Relaxed structures from a DFT study of P on N's site next to interstitial F in GaN (P63mc)

They can include metastable forms, forms that only their symmetry keeps from distorting, and reference structures, such as a clean host or a free molecule. Many lattices were held, and may come from another functional. Learned potentials proposed many of the starting structures, and made any amorphous part.

A supercell with the defect (1 F, 36 Ga, 35 N and 1 P atoms, charge -1), relaxed in r2SCAN:
73
Lattice="-7.9599 2.7574 5.1846 7.9599 -2.7574 5.1846 4.7759 8.2721 5.1846" pbc="T T T"
N 0.018 1.831 1.96
Ga -1.582 0.917 2.582
Ga 1.595 0.893 2.608
N 6.412 -1.803 4.522
N -1.624 0.964 4.54
N -0.006 3.633 4.515
N -3.191 3.665 4.547
N 3.161 3.702 4.519
N 4.796 0.935 4.561
N 1.662 0.99 4.557
Ga 4.765 4.585 5.103
Ga 3.16 7.375 5.1
Ga 4.856 -0.903 5.2
Ga 0.012 1.808 5.177
Ga 6.39 1.845 5.186
Ga -3.2 1.853 5.195
Ga 3.227 1.903 5.194
Ga -1.575 4.536 5.182
Ga 1.556 4.585 5.157
N 4.816 4.529 7.01
N 3.145 7.43 7.007
N 4.79 -0.903 7.145
N -3.186 1.844 7.142
N 0.001 1.813 7.125
N 3.195 1.847 7.137
N 6.376 1.826 7.134
N 1.5 4.546 7.061
N -1.61 4.574 7.132
N -0.012 7.36 7.125
N 6.408 7.375 7.053
N -4.778 4.569 7.172
N 7.929 4.612 7.181
Ga 4.757 6.425 7.531
Ga -1.593 0.937 7.778
Ga 4.776 0.93 7.783
Ga 7.962 0.909 7.764
Ga 1.609 0.96 7.806
Ga -3.187 3.673 7.799
Ga -0.021 3.654 7.763
Ga 3.17 3.705 7.774
Ga 6.347 3.668 7.778
Ga 9.516 3.67 7.78
Ga -4.8 6.418 7.772
Ga -1.571 6.412 7.775
Ga 1.595 6.417 7.764
Ga 7.949 6.453 7.789
Ga 0.046 9.173 7.813
F 3.132 5.497 8.534
N 1.579 0.917 9.733
N 6.396 3.597 9.732
N 0.008 3.677 9.722
N 9.526 3.668 9.714
N -1.609 6.419 9.705
N 8.078 6.448 9.74
N -3.192 9.195 9.684
N 0.001 9.192 9.746
N 3.15 3.523 9.789
N 1.431 6.489 9.787
P 4.896 6.492 9.769
Ga 1.609 4.61 10.349
Ga -1.597 10.115 10.307
Ga 0.024 1.848 10.38
Ga 3.168 1.757 10.417
Ga 4.76 4.378 10.434
Ga 7.95 4.599 10.364
Ga -0.095 7.378 10.42
Ga 2.993 7.431 10.431
Ga 6.647 7.499 10.516
N 1.585 4.596 12.312
N 4.776 4.548 12.375
N 3.141 7.369 12.378
N 6.439 7.388 12.433
Ga 4.786 6.436 12.902

A supercell with the defect (1 F, 36 Ga, 35 N and 1 P atoms, charge -1), relaxed in HSE06:
73
Lattice="-7.9599 2.7574 5.1846 7.9599 -2.7574 5.1846 4.7759 8.2721 5.1846" pbc="T T T"
N 0.018 1.831 1.96
Ga -1.583 0.916 2.581
Ga 1.595 0.893 2.607
N 6.411 -1.803 4.522
N -1.625 0.965 4.542
N -0.006 3.633 4.517
N -3.192 3.666 4.548
N 3.162 3.7 4.52
N 4.795 0.934 4.56
N 1.661 0.989 4.558
Ga 4.765 4.584 5.102
Ga 3.16 7.375 5.1
Ga 4.855 -0.904 5.198
Ga 0.011 1.809 5.178
Ga 6.388 1.844 5.186
Ga -3.201 1.854 5.194
Ga 3.225 1.902 5.193
Ga -1.576 4.537 5.181
Ga 1.557 4.585 5.158
N 4.817 4.53 7.01
N 3.147 7.43 7.006
N 4.791 -0.904 7.145
N -3.186 1.844 7.143
N 0.001 1.814 7.127
N 3.195 1.847 7.138
N 6.377 1.826 7.135
N 1.501 4.547 7.061
N -1.609 4.574 7.133
N -0.012 7.359 7.127
N 6.409 7.376 7.053
N -4.778 4.569 7.172
N 7.929 4.612 7.179
Ga 4.758 6.425 7.524
Ga -1.593 0.937 7.778
Ga 4.776 0.929 7.782
Ga 7.961 0.908 7.764
Ga 1.609 0.959 7.805
Ga -3.186 3.673 7.797
Ga -0.019 3.655 7.762
Ga 3.171 3.706 7.773
Ga 6.348 3.669 7.776
Ga 9.516 3.67 7.781
Ga -4.799 6.417 7.773
Ga -1.571 6.412 7.776
Ga 1.597 6.417 7.763
Ga 7.949 6.452 7.788
Ga 0.045 9.173 7.812
F 3.135 5.499 8.537
N 1.579 0.917 9.734
N 6.395 3.597 9.733
N 0.007 3.676 9.723
N 9.526 3.668 9.714
N -1.609 6.419 9.707
N 8.076 6.448 9.741
N -3.191 9.195 9.685
N 0.001 9.192 9.745
N 3.15 3.525 9.791
N 1.433 6.487 9.789
P 4.894 6.492 9.766
Ga -1.596 10.116 10.307
Ga 0.023 1.848 10.379
Ga 3.167 1.76 10.415
Ga 4.76 4.375 10.435
Ga 1.607 4.609 10.351
Ga 7.949 4.599 10.365
Ga -0.093 7.376 10.417
Ga 2.989 7.434 10.433
Ga 6.647 7.5 10.515
N 1.585 4.596 12.315
N 4.776 4.548 12.375
N 3.141 7.37 12.379
N 6.439 7.388 12.431
Ga 4.785 6.436 12.902

A supercell with the defect (1 F, 36 Ga, 35 N and 1 P atoms, charge -1), relaxed in PBEsol:
73
Lattice="-7.9599 2.7574 5.1846 7.9599 -2.7574 5.1846 4.7759 8.2721 5.1846" pbc="T T T"
N 0.018 1.831 1.96
Ga -1.581 0.915 2.583
Ga 1.596 0.893 2.609
N 6.413 -1.803 4.521
N -1.624 0.964 4.54
N -0.005 3.632 4.516
N -3.191 3.666 4.547
N 3.16 3.702 4.52
N 4.795 0.934 4.56
N 1.661 0.989 4.556
Ga 4.763 4.585 5.102
Ga 3.159 7.375 5.099
Ga 4.857 -0.904 5.199
Ga 0.012 1.807 5.178
Ga 6.388 1.845 5.187
Ga -3.201 1.853 5.195
Ga 3.226 1.902 5.193
Ga -1.575 4.535 5.181
Ga 1.556 4.585 5.159
N 4.815 4.53 7.01
N 3.146 7.427 7.007
N 6.412 7.377 7.05
N 4.791 -0.905 7.145
N -3.185 1.844 7.142
N 0.001 1.815 7.125
N 3.196 1.845 7.135
N 6.376 1.826 7.134
N 1.505 4.549 7.065
N -1.609 4.574 7.132
N -0.014 7.36 7.124
N -4.778 4.569 7.173
N 7.928 4.612 7.181
Ga 4.763 6.428 7.524
Ga -1.592 0.938 7.778
Ga 4.777 0.928 7.783
Ga 7.962 0.908 7.764
Ga 1.609 0.961 7.806
Ga -3.185 3.673 7.798
Ga -0.019 3.655 7.763
Ga 3.172 3.702 7.774
Ga 6.347 3.669 7.778
Ga 9.516 3.67 7.781
Ga -4.8 6.418 7.773
Ga -1.572 6.412 7.775
Ga 1.593 6.42 7.763
Ga 7.95 6.453 7.79
Ga 0.047 9.173 7.813
F 3.138 5.502 8.554
N 1.578 0.918 9.733
N 6.395 3.596 9.732
N 0.007 3.677 9.722
N 9.525 3.668 9.714
N -1.611 6.419 9.705
N 8.078 6.448 9.739
N -3.192 9.195 9.682
N 0.002 9.191 9.745
N 3.149 3.521 9.788
N 1.427 6.489 9.786
P 4.896 6.492 9.765
Ga 1.608 4.61 10.349
Ga -1.596 10.116 10.304
Ga 0.023 1.848 10.38
Ga 3.168 1.756 10.418
Ga 4.759 4.375 10.434
Ga 7.947 4.599 10.364
Ga -0.097 7.377 10.421
Ga 2.99 7.431 10.431
Ga 6.649 7.5 10.517
N 1.585 4.596 12.312
N 4.775 4.548 12.374
N 3.14 7.37 12.378
N 6.439 7.388 12.434
Ga 4.785 6.437 12.898

A supercell with the defect (1 F, 36 Ga, 35 N and 1 P atoms, charge -1), relaxed in RPBE:
73
Lattice="-7.9599 2.7574 5.1846 7.9599 -2.7574 5.1846 4.7759 8.2721 5.1846" pbc="T T T"
N 0.019 1.83 1.962
Ga -1.58 0.913 2.584
Ga 1.594 0.891 2.611
N 6.416 -1.803 4.52
N -1.622 0.962 4.54
N -0.006 3.63 4.515
N -3.19 3.663 4.547
N 3.157 3.705 4.517
N 4.797 0.934 4.562
N 1.663 0.992 4.557
Ga 4.761 4.588 5.099
Ga 3.159 7.374 5.096
Ga 4.862 -0.903 5.201
Ga 0.012 1.804 5.177
Ga 6.39 1.846 5.187
Ga -3.2 1.851 5.196
Ga 3.23 1.906 5.191
Ga -1.575 4.534 5.182
Ga 1.554 4.586 5.159
N 4.812 4.529 7.009
N 3.143 7.426 7.006
N 6.413 7.378 7.048
N 4.793 -0.906 7.146
N -3.185 1.843 7.143
N 0.001 1.814 7.124
N 3.197 1.842 7.134
N 6.376 1.827 7.135
N 1.505 4.55 7.066
N -1.609 4.574 7.132
N -0.018 7.362 7.121
N -4.778 4.568 7.176
N 7.926 4.614 7.185
Ga 4.765 6.43 7.526
Ga -1.592 0.936 7.776
Ga 4.778 0.927 7.783
Ga 7.962 0.909 7.764
Ga 1.608 0.963 7.807
Ga -3.184 3.672 7.8
Ga -0.02 3.654 7.764
Ga 3.171 3.695 7.772
Ga 6.343 3.669 7.78
Ga 9.514 3.669 7.779
Ga -4.802 6.418 7.769
Ga -1.574 6.412 7.773
Ga 1.586 6.423 7.76
Ga 7.948 6.455 7.791
Ga 0.049 9.171 7.815
F 3.142 5.505 8.571
N 1.578 0.919 9.734
N 6.394 3.596 9.732
N 0.008 3.677 9.722
N 9.522 3.668 9.714
N -1.614 6.419 9.704
N 8.083 6.448 9.739
N -3.194 9.195 9.677
N 0.002 9.192 9.746
N 3.148 3.514 9.789
N 1.42 6.493 9.786
P 4.91 6.499 9.769
Ga 1.61 4.612 10.345
Ga -1.6 10.115 10.3
Ga 3.17 1.749 10.423
Ga 0.025 1.85 10.382
Ga 4.757 4.38 10.429
Ga 7.943 4.601 10.361
Ga -0.104 7.38 10.426
Ga 2.993 7.426 10.427
Ga 6.66 7.505 10.523
N 1.584 4.597 12.309
N 4.773 4.549 12.372
N 3.14 7.368 12.376
N 6.44 7.388 12.439
Ga 4.785 6.436 12.89
